| compound | space group | system | method | remark | result |
|---|---|---|---|---|---|
| bare Co(0001) surface | - | reaction [C2H3O2]* + HfCl4 → Cl* + [C2H3O2]HfCl3* at a full inhibitor layer of acetic acid (bound by AcOH → C2H3O2* + ½ H2; 6.8 per nm²), less one molecule per cell,, surface cell area 1.47 nm², p = 10 Pa | transition-state theory on optB88-vdW//r2SCAN+rVV10 | not checked against measurements; from a constrained structure, not a true saddle; the product can fall back, so it assumes a further step that takes 1 s; with estimated vibrations | log10 of the site-normalized net reaction rate in s⁻¹ at 150 °C, with competing channels neglected -1.8; log10 of the site-normalized net reaction rate in s⁻¹ at 250 °C, with competing channels neglected -1.5; log10 of the site-normalized net reaction rate in s⁻¹ at 350 °C, with competing channels neglected -1.2 |
| neutral Ar atom interacting with a neutral Ru atom in vacuum | - | head-on impact, CM-frame energies, lowest electronic state obtained | scalar-relativistic CCSD(T) | not checked against measurements; less sure, as one determinant describes the pair poorly | r_min(E = 1 eV) 2.248 angstrom |
| SiHN(CH3)2(ads) → SiN(CH3)2(ads) + H(ads) on the Mo(110) surface | - | - | r2SCAN+rVV10//rev-vdW-DF2 | not checked against measurements | reaction energy E_rxn, non-interacting separate adsorbates -0.43 eV |
| cubic BAs | F-43m | interstitial H next to interstitial H, charge 0 | r2SCAN | such values missed their lab check | initial-state As 3d core-level binding-energy shift relative to the perfect crystal, averaged over 3 atoms 2.0 Å from the defect center -0.15 eV; initial-state As 3d core-level shift ΔEB with respect to the perfect crystal for the atom at 2.9 Å from the defect centre 0.03 eV; initial-state As 3d core-level binding-energy shift relative to the perfect crystal, averaged over 3 atoms 3.5 Å from the defect center -0.05 eV; initial-state As 3d core-level binding-energy shift relative to the perfect crystal, averaged over 3 atoms 4.9 Å from the defect center -0.11 eV |
| atomic helium (one atom) on free-standing pristine ML 1H-WS2 | - | in its well within the opening | HSE06-D3(BJ) on r2SCAN+rVV10 geometries | - | computed Γ–Γ electronic gap with 81 membrane atoms per supercell 1.35 eV |
| two-dimensional CuInP2S6 monolayer of the CuInP2S6 type | - | at -1% biaxial strain, in a form with the mobile ion in the middle plane, moved towards the other metal, on the polar form's lattice | PBEsol | not checked against measurements | E − E_polar 183.83 meV per 10-atom cell |
| amorphous InGaZnO_x (In/Ga/Zn molar ratio 5/1/6) | - | Ga atom (bonded to 4 O; 2.57 Å from the defect) at interstitial H (charge +1; as a hydroxyl; nearest metals Zn at 2.5 Å, In at 2.5 Å, Ga at 2.6 Å, Zn at 2.7 Å and Zn at 3.0 Å) | LAK on r2SCAN geometries | such values missed their lab check; a learned potential made the glass; includes a lasting rearrangement of the glass | ⁷¹Ga C_Q -19.6 MHz |
| CuAu-I ordered In0.5Ga0.5As | - | indium antisite on the arsenic site, In and Ga in alternate (001) planes (the real alloy is mostly random), charge 0, atom: In with 2 Ga at 2.53 Å and 2 In at 2.86 Å, part of the defect | r2SCAN ΔSCF | such values missed their lab check, which had only other elements; one k-point can split like atoms by about 0.3 eV | initial-state term of ΔEB(In 3d) (defective minus perfect crystal) -0.18 eV |
| surface decomposition of SiH2OH* to SiHOH* + H* on the Si termination of tetragonal-phase MoSi2(112) | - | - | rev-vdW-DF2 | the barrier may be too low, as DFT didn't follow the whole path | transition-state Si–H bond length for the bond being broken 1.80 angstrom; absolute value of the transition-state imaginary frequency, frozen slab 286 cm-1; q_ads(TS), net Bader charge -0.02 e; ΔZPE‡ (forward) -0.05 eV |
| beta-Si3N4 | P63/m | vacancy on Si's site, charge -4 | PBEsol | its small supercell probably lowers the symmetry; a lower structure may have been missed; this charge state may not be the stable one | distance from the vacancy to the nearest N atom 1.83 angstrom; radial distance r from the vacancy to the 2nd nearest of its neighbouring N atoms 1.86 angstrom; N–vacancy separation for the 3rd to 4th closest N atoms 1.92 angstrom |
| a free-standing (110) film of 8 cation layers cut from polar orthorhombic (Pca21) Hf0.5Zr0.5O2 | - | polar axis c, Hf and Zr in alternate planes, with 1 HCl taken up on each face per 37 Å² cell | r2SCAN+rVV10 | not checked against measurements; sensitive to the arrangement of H; the k-mesh can miss a band edge | average bulk-based EA of the two surfaces 3.54 eV |
| the gas-phase dissociative ionization e⁻ + SnH2(NMe2) → SnH2⁺ (as loosely held pieces) + NMe2 + 2 e⁻ | - | - | CCSD(T)//ωB97X-D3(BJ) | not checked against measurements | Eth (thermochemical, 0 K) 9.36 eV |
| surface-bound CH2NH on (001)-oriented, Mo/N-terminated beta-phase Mo2N | - | - | rev-vdW-DF2 | this method missed its lab check | adsorbate binding energy (negative = attractive) -2.53 eV; formation energy (gas-phase references: CH4, NH3, H2) -0.12 eV |
| hydroxylated monoclinic HfO2(-111) surface (2.3 terminal OH/nm², 2.3 bridging OH/nm²) | - | Ru atom (bonded to 7 C) of intact adsorbed tricarbonyl(1,3-cyclohexadiene)ruthenium, adsorption density 0.76 nm⁻² | HSE06 ΔSCF on r2SCAN+rVV10 geometries | its lab check passed, but had no case like this; its calibration, in a metal, may not carry over; less sure for a transition metal in a compound | BE(Ru 3d5/2) relative to E_vac of the surface prior to adsorption (single-line experimental calibration) 287.09 eV |
| a free-standing (100) film of 6 cation layers cut from antipolar orthorhombic (Pbca) ZrO2 | - | indexed on a 10.1 × 5.3 × 5.1 Å cell, with 2 NH3 taken up on each face per 27 Å² cell | HSE06 on r2SCAN+rVV10 geometries | not checked against measurements | E_surf (mean of both faces, relative to the crystal and free NH3 at 0 K) 0.58 J m-2; energy with respect to the bulk monoclinic (P21/c) phase and isolated NH3 at 0 K 217.1 meV per cation; relative energy of the parent bulk polymorph, referenced to bulk monoclinic P21/c 55.1 meV per cation; ΔE per adsorbed NH3 with respect to the clean film (negative when adsorption is favored) -0.977 eV |
| Ta(CH2)(CH3)2Cl2 on the Al-terminated (110) surface of Al3Ta | - | - | rev-vdW-DF2 | - | Bader net charge Q_ads -1.95 e; ΔΦ_ads at an area of 1.4 nm² per adsorbate 0.38 eV; ω_max of the adsorbate (harmonic) 3030 cm-1 |
| an isolated pair of neutral He and Te atoms | - | lowest electronic state found, relative to the separate atoms | scalar-relativistic PBE0 | not checked against measurements | pair interaction energy at an interatomic distance of 1.4 Å 4.098 eV; pair interaction energy at an interatomic distance of 1.5 Å 2.953 eV; pair interaction energy at an interatomic distance of 1.6 Å 2.261 eV; pair interaction energy at an interatomic distance of 1.8 Å 1.603 eV; pair interaction energy at an interatomic distance of 2 Å 1.120 eV; pair interaction energy at an interatomic distance of 2.2 Å 0.604 eV |
| amorphous InGaZnO_x (In/Ga/Zn molar ratio 4/2/3) | - | In atom (bonded to 5 O at 2.04 to 2.19 Å), melt-quench model no. 2, without defects | r2SCAN with semicore states | such values missed their lab check, which had only other elements; a learned potential made the glass | nuclear quadrupole interaction constant C_Q(¹¹⁵In) 248 MHz |
| A-type La2O3 | - | antimony on the lanthanum site, minimum-energy configuration at every charge state | DD-r2SCAN | not checked against measurements | V_rel (q = 0) -1.3 Å³; formation energy sensitivity to equibiaxial tensile strain in the (001) plane for the defect with charge 0, ∂E_form/∂ε 45 meV/%; strain derivative of the defect formation energy under uniaxial tension along [100], charge state 0 9 meV/% |
| quartz-type GeO2 | - | boron on the germanium site, minimum-energy configuration at every charge state | HSE06 | not checked against measurements | change in defect formation energy at -1.5% volumetric strain under hydrostatic deformation, charge state -1, Fermi level at the VBM -70 meV; change in defect formation energy at +1.5% volumetric strain under hydrostatic deformation, charge state -1, Fermi level at the VBM 69 meV; change in defect formation energy at -2% biaxial strain in the (001) plane for charge state -1, with the Fermi level at the VBM -121 meV; change in defect formation energy at +2% biaxial strain in the (001) plane for charge state -1, with the Fermi level at the VBM 96 meV; E_form(ε = -1%) − E_form(ε = 0), uniaxial σ ∥ [100], q = -1, EF = EV, lowest-energy orientation -28 meV; E_form(ε = +1%) − E_form(ε = 0), uniaxial σ ∥ [100], q = -1, EF = EV, lowest-energy orientation -2 meV |
| a vacancy of Pb paired with a vacancy of O at the 180° domain wall on (100) in tetragonal PbTiO3 | - | with a and b clamped to SrTiO3, charge 0, defect at (0, 0, 0) and (-0.5, -0.5, 0) of the non-polar parent's cell, one defect per 65 Å² of wall | r2SCAN on r2SCAN+rVV10 geometries | not checked against measurements; the defect partly reverses its neighbours | binding energy of the defect to the domain wall, positive for attraction 0.438 eV; abs(ΔE) between the two domains 0.001 eV |
| LuPtGa | Pnma | r2SCAN structure, axes b < a < c | HSE06 + Boltzmann transport with a constant mean free path | the same calculation in r2SCAN missed its lab check; so anisotropic that a polycrystal's value can lie far from the mean | apparent carrier concentration from the magnitude of the mean Hall coefficient at 295 K 7.54 ×10²² cm⁻³; Hall mobility at 295 K divided by the mean free path in nm 0.567 cm² V⁻¹ s⁻¹ |
| clean Si(001)-2×1 | - | reaction SiH4(g) → SiH3* + H* (dissociative adsorption) at facing atoms of two dimer rows (bare Si and bare Si), 2.36 nm² cell | transition-state theory on rev-vdW-DF2//r2SCAN+rVV10 | r2SCAN+rVV10 missed its lab check on barriers; a state with two lone dangling bonds may have a lower, spin-polarized form | log₁₀ of the rate of crossing the barrier from the gas, per free site, in s⁻¹, at p = 1 Torr and T = 400 °C 4.5; log₁₀ of the rate of crossing the barrier from the gas, per free site, in s⁻¹, at p = 1 Torr and T = 600 °C 4.1; log₁₀ of the rate of crossing the barrier from the gas, per free site, in s⁻¹, at p = 1 Torr and T = 800 °C 3.9; log₁₀ of the rate of crossing the barrier from the gas, per free site, in s⁻¹, at p = 1 Torr and T = 1000 °C 3.8; lg(k/s⁻¹), adsorbed state → TS, at 400 °C 11.6; lg(k/s⁻¹), adsorbed state → TS, at 600 °C 11.7 |
| HI(a) + F(a) → HF(a) + I(a) on Ru(0001) | - | - | harmonic transition-state theory on rev-vdW-DF2 | this method missed its lab check on barriers; a lower minimum lies just before the saddle | log10(kf/s⁻¹) at 200 °C, per site at unit coverages 13.0; log10(kf/s⁻¹) at 300 °C, per site at unit coverages 13.1; log10(kf/s⁻¹) at 400 °C, per site at unit coverages 13.1 |
| single O vacancy in the near-interface region of an amorphous Al2O3/(-201)-oriented β-Ga2O3 structure | - | 6.0 Å into the β-Ga2O3 from interface 1, total charge 0, reaction: the O vacancy + H2 → 2 H on its cations | RPBE + transition-state theory with a kT/h prefactor | one path at one site in one model; not checked against measurements | log10 of the reverse-reaction rate per second with zero-point vibrational energy correction, 125 °C -6.3; log10 of the reverse-reaction rate per second with zero-point vibrational energy correction, 400 °C 1.8 |
| amorphous InGaZnO_x (In/Ga/Zn molar ratio 3/1/2) | - | O atom (of a hydroxyl; neighbours Ga at 1.91 Å (which has 4 O), Zn at 1.92 Å (4 O); H at 0.988 Å; 0.99 Å from the defect) at interstitial H (charge +1; as a hydroxyl; nearest metals Zn at 2.2 Å, Ga at 2.5 Å, Ga at 2.8 Å, Zn at 2.8 Å and In at 3.0 Å), 1 eV broadening applied, energy calibrant: measured ZnO peak | LAK with a full core hole on r2SCAN geometries | not checked against measurements; a learned potential made the glass | absorption cross-section at the only O K-edge peak 1.48 Mb |
| gas-phase dissociation AlEt2Cl⁺ → AlEtCl⁺ + C2H5 | - | - | ωB97M-V//ωB97X-D3(BJ) | not checked against measurements | dissociation energy at 0 K 1.28 eV |
| gas-phase reaction Rh(C5Me5)(CO)2 + H2 → RhH(CO)2 + C5Me5H | - | - | ωB97M-V//PBE0-D3(BJ) | not checked against measurements | ΔH_298K for the reaction 172.9 kJ mol⁻¹; Gibbs free energy of reaction at 298 K and 1 bar 149 kJ mol⁻¹; Gibbs free energy of reaction at 500 K and 1 bar 133 kJ mol⁻¹; Gibbs free energy of reaction at 700 K and 1 bar 117 kJ mol⁻¹ |
| gaseous WOCl2 | - | name: dichlorooxotungsten | ωB97M-V//ωB97X-D3(BJ) | the singlet is spin-contaminated, so the true gap may differ much; a ground state's spin is unsure | electronic energy of the singlet state with respect to the triplet state 0.02 eV |
| IrH adsorbed on Al/Ir-terminated IrAl(110) | - | - | r2SCAN+rVV10//rev-vdW-DF2 | the same calculation in rev-vdW-DF2 missed its lab check | E_form (ref. Ir(s), H2(g)) 1.20 eV |
| wurtzite AlN with Zn on 8.33% of the cation sites and Si on 8.33% of the cation sites | - | stress-free, one quasi-random Al40Zn4Si4N48 cell, single domain | LDA | not checked against measurements | piezoelectric coefficient e33 1.54 C/m2; piezoelectric coefficient e31 -0.64 C/m2; piezoelectric coefficient e15 -0.36 C/m2; substrate-clamped piezoelectric coefficient (e31,f) -1.11 C/m2 |
| an adlayer of Cp on Si-terminated CoSi2(111) | - | 1.49 nm² cell | rev-vdW-DF2 | the thin slab's top layer has slid | work function Φ at 3.4 nm⁻² 4.11 eV; mean net charge per adsorbate from Bader analysis, coverage 3.4 per nm² -0.85 e |